Computed values

v2-sregTM gives the neutral V_Zn defect in YZnGa2 [P4/mmm] (calculated in a cell of 32 atoms) a near-Fermi-level density of states (DOS, window half-width ≈ 0.4 eV) of 0.389 states/eV per atom.
HISS predicts that a neutral Lu vacancy in C15 LuRh2 [Fd-3m] (24-atom cell) has a near-Fermi-level density of states (DOS, window half-width ≈ 0.4 eV) of 0.489 states/eV per atom.
AM05 predicts that the Ge_Si defect (6-fold site) in ZrNi6Si4 [P-6m2] (25% Ge-doped) (remark: doubtful: the average over energy may be far from the value at the Fermi level itself, and can even change the other way) has a near-Fermi-level density of states (DOS, window half-width ≈ 0.4 eV) of 0.511 states/eV per atom.
BEEF-vdW predicts that the Co_Ni defect in NiSnSb [Pmn21] (1/8 substitution) has a near-Fermi-level density of states (DOS, window half-width ≈ 0.4 eV) of 0.450 states/eV per atom.
r²SCAN gives La2NiN2 [I4/mmm] (remark: doubtful: the average over energy may be far from the value at the Fermi level itself, and can even change the other way) a near-Fermi-level density of states (DOS, window half-width ≈ 0.4 eV) of 0.384 states/eV per atom.
r²SCAN gives the neutral H_i defect in RhCo3Al4 [P4/mmm] (calculated in a cell of 32 atoms) (remark: doubtful: the run may have ended in a false, metastable or unconverged electronic or spin state) a near-Fermi-level density of states (DOS, window half-width ≈ 0.4 eV) of 0.279 states/eV per atom, a spin polarisation of the electronic states near the Fermi level of 35.43 %, a total spin magnetic moment of the cell of 2.953 μB and a maximum local spin moment of 0.636 μB.
HSE06 predicts that Zr5TaN6 [Pm] has a near-Fermi-level density of states (DOS, window half-width ≈ 0.4 eV) of 0.253 states/eV per atom.
optPBE-vdW predicts that the neutral V_N defect (4-fold site) in Zr5N5O2 [C2/m] (calculated in a cell of 36 atoms) has a near-Fermi-level density of states (DOS, window half-width ≈ 0.4 eV) of 0.172 states/eV per atom.
PBEsol gives the Ti_Mo defect in ZrNbMoN3 [P-3m1] (1/8 substitution) a near-Fermi-level density of states (DOS, window half-width ≈ 0.4 eV) of 0.381 states/eV per atom.
TM predicts that the Co_Ru defect in Ru2GeSi [Fm-3m] (1/16 substitution) has a near-Fermi-level density of states (DOS, window half-width ≈ 0.4 eV) of 0.282 states/eV per atom.
PBEsol predicts that the neutral N_i defect in Ta2V3Co [R-3m] (calculated in a cell of 24 atoms) has a near-Fermi-level density of states (DOS, window half-width ≈ 0.4 eV) of 1.022 states/eV per atom.
r²SCAN gives the neutral N_i defect in Pd5CuSn2 [Pbam] (calculated in a cell of 32 atoms) a near-Fermi-level density of states (DOS, window half-width ≈ 0.4 eV) of 0.342 states/eV per atom.
WC gives Co6Ge2Si [P-62m] a near-Fermi-level density of states (DOS, window half-width ≈ 0.4 eV) of 1.273 states/eV per atom, a spin polarisation of the electronic states near the Fermi level of -56.29 % and a maximum local spin moment of 0.995 μB.
LDA gives W6Si3CN2 [P2] a near-Fermi-level density of states (DOS, window half-width ≈ 0.4 eV) of 0.410 states/eV per atom.
HSE06 predicts that the neutral V_Pd defect (site 2 of 4) in Pd7Cu3 [C2/m] (calculated in a cell of 30 atoms) has a near-Fermi-level density of states (DOS, window half-width ≈ 0.4 eV) of 0.605 states/eV per atom.
HSE06 predicts that a neutral Au vacancy (site 1 of 2) in PtAu2Zn [I-4m2] (32-atom cell) has a near-Fermi-level density of states (DOS, window half-width ≈ 0.4 eV) of 0.224 states/eV per atom.